DFT results

We ran PBE0 on cubic diamond (carbon) and found that its theoretical min. direct gap is 7.76 eV. As measured, it has a smallest direct gap of 7.3 eV (diamond).
We ran LC-ωPBE on 1T-PtS2 [P-3m1] (on the r2SCAN+rVV10 structure) and found that its theoretical min. direct gap is 6.17 eV.
When Na3VB6O13 [P212121] is calculated with RPBE (remark: it relaxed far from the starting structure), the theoretical min. direct gap is 3.51 eV.
When strontianite (strontium carbonate) [Pnma] is calculated with r²SCAN+rVV10, the theoretical min. direct gap is 5.11 eV.